SbBO3 (Cc)
functional: r²SCAN+rVV10
Bader partial charge averaged over Sb sites: 2.07 e
Bader partial charge averaged over B sites: 2.42 e
Bader partial charge averaged over O sites: -1.50 e

Ag3Br7Pu (Cm)
functional: r²SCAN+U
Bader partial charge averaged over Ag sites: 0.53 e
Bader partial charge averaged over Pu sites: 2.06 e
Bader partial charge averaged over Br sites: -0.52 e

CaIn9Mg2 (P4/mmm)
functional: r2SCAN meta-GGA
Bader partial charge averaged over Ca sites: 1.31 e
Bader partial charge averaged over Mg sites: 1.46 e
Bader partial charge averaged over In sites: -0.47 e

As3InRh4Sr2 (P-4m2)
functional: r2SCAN meta-GGA
Bader partial charge averaged over Sr sites: 1.39 e
Bader partial charge averaged over Rh sites: -0.55 e
Bader partial charge averaged over In sites: 0.52 e
Bader partial charge averaged over As sites: -0.37 e

CaMg5 (Cmmm)
functional: r2SCAN meta-GGA
Bader partial charge averaged over Ca sites: 1.19 e
Bader partial charge averaged over Mg sites: -0.24 e

La5Ag2Zn (I4/mcm)
functional: r2SCAN meta-GGA
Bader partial charge averaged over La sites: 0.89 e
Bader partial charge averaged over Ag sites: -1.48 e
Bader partial charge averaged over Zn sites: -1.51 e

HfZnZr2 (P4/mmm)
functional: r2SCAN meta-GGA
Bader partial charge averaged over Hf sites: 0.05 e
Bader partial charge averaged over Zr sites: 0.54 e
Bader partial charge averaged over Zn sites: -1.13 e

BiCa2Sn2 (P4/mbm)
functional: r²SCAN+rVV10
Bader partial charge averaged over Ca sites: 1.38 e
Bader partial charge averaged over Sn sites: -1.11 e
Bader partial charge averaged over Bi sites: -0.53 e

PdSY2 (Cmcm)
functional: r2SCAN meta-GGA
Bader partial charge averaged over Y sites: 1.71 e
Bader partial charge averaged over Pd sites: -1.74 e
Bader partial charge averaged over S sites: -1.68 e

Bi3Ca3Pd2 (Cmcm)
functional: r²SCAN+rVV10
Bader partial charge averaged over Ca sites: 1.39 e
Bader partial charge averaged over Pd sites: -0.93 e
Bader partial charge averaged over Bi sites: -0.77 e

Sr2Ag3RuO6 (C2/m)
functional: r2SCAN meta-GGA
Bader partial charge averaged over Ag sites: 0.49 e
Bader partial charge averaged over Sr sites: 1.61 e
Bader partial charge averaged over Ru sites: 2.14 e
Bader partial charge averaged over O sites: -1.14 e

RuTa4 (I4/m)
functional: r2SCAN meta-GGA
Bader partial charge averaged over Ta sites: 0.33 e
Bader partial charge averaged over Ru sites: -1.32 e

AgCa2Ge2 (P4/mbm)
functional: r2SCAN meta-GGA
Bader partial charge averaged over Ca sites: 1.36 e
Bader partial charge averaged over Ag sites: -0.46 e
Bader partial charge averaged over Ge sites: -1.13 e

ScZr2AlC (P4/mmm)
functional: r2SCAN meta-GGA
Bader partial charge averaged over Sc sites: 1.49 e
Bader partial charge averaged over Zr sites: 1.30 e
Bader partial charge averaged over Al sites: -1.70 e
Bader partial charge averaged over C sites: -2.39 e

Ti3V3Ge5 (C2/m)
functional: r2SCAN meta-GGA
Bader partial charge averaged over Ti sites: 1.24 e
Bader partial charge averaged over V sites: 0.79 e
Bader partial charge averaged over Ge sites: -1.22 e

YNb2Ge2 (I4/mmm)
functional: r2SCAN meta-GGA
Bader partial charge averaged over Y sites: 1.70 e
Bader partial charge averaged over Nb sites: 0.52 e
Bader partial charge averaged over Ge sites: -1.37 e

CuLa4Si3 (Pmm2)
functional: r2SCAN meta-GGA
Bader partial charge averaged over La sites: 1.20 e
Bader partial charge averaged over Cu sites: -1.01 e
Bader partial charge averaged over Si sites: -1.26 e

Rh3Si5Tb2 (C2/c)
functional: r2SCAN meta-GGA
Bader partial charge averaged over Tb sites: 1.62 e
Bader partial charge averaged over Rh sites: -1.30 e
Bader partial charge averaged over Si sites: 0.14 e

HfMgMnSe4 (Imma)
functional: r2SCAN meta-GGA
Bader partial charge averaged over Mg sites: 1.65 e
Bader partial charge averaged over Mn sites: 1.21 e
Bader partial charge averaged over Hf sites: 2.15 e
Bader partial charge averaged over Se sites: -1.25 e

BaBiAs (C2/m)
functional: r²SCAN+rVV10
Bader partial charge averaged over Ba sites: 1.31 e
Bader partial charge averaged over Bi sites: -0.25 e
Bader partial charge averaged over As sites: -1.05 e

CdHfO5Si (C2/c)
functional: r2SCAN meta-GGA
Bader partial charge averaged over Cd sites: 1.39 e
Bader partial charge averaged over Hf sites: 2.78 e
Bader partial charge averaged over Si sites: 3.32 e
Bader partial charge averaged over O sites: -1.50 e

AuF4Rb2 (P4/mmm)
functional: r2SCAN meta-GGA
Bader partial charge averaged over Rb sites: 0.91 e
Bader partial charge averaged over Au sites: 1.02 e
Bader partial charge averaged over F sites: -0.71 e

BaCrO6Se (C2)
functional: r2SCAN meta-GGA
Bader partial charge averaged over Ba sites: 1.71 e
Bader partial charge averaged over Cr sites: 2.06 e
Bader partial charge averaged over Se sites: 2.86 e
Bader partial charge averaged over O sites: -1.10 e

GeHf4N2Sn (P-6m2)
functional: r2SCAN meta-GGA
Bader partial charge averaged over Hf sites: 1.56 e
Bader partial charge averaged over Sn sites: -1.00 e
Bader partial charge averaged over Ge sites: -1.24 e
Bader partial charge averaged over N sites: -2.01 e